DFT results

[r²SCAN+rVV10] Tl3CmCl6 (P2_1/c): site-projected magnetic moment of curium = 6.67 Bohr magnetons